Sr2HfTiO6 (#87) by DFT-PBE (remark: doubtful) => average electron effective mass 0.84 m_0
GeBiSbTe4 (Pm) by rev-vdW-DF2 (remark: doubtful: the gap is so narrow that the bands may be inverted) => average electron effective mass 0.12 m_0